r2SCAN+rVV10 predicts that TiNbC (titanium niobium carbide) (P3̄m1) (P3̄m1 configuration, 25% heteroatomic pairs) (remark: doubtful: it includes the strain energy of another functional's geometry) has a configurational energy relative to the ordered P3̄m1 structure containing 12% unlike pairs of 22.30 meV atom⁻¹.